Calculated properties

Calculations on Cu2LaO2PrS2 (No. 99) with HSE06 hybrid DFT (remark: 4f levels left out) yield a calculated band gap Eg of 2.91 eV.

Calculations on Te3Ti2 (No. 163) with HSE06 hybrid DFT yield a maximum absolute local magnetic moment on Ti (atomic-sphere integration) of 0.89 Bohr magnetons.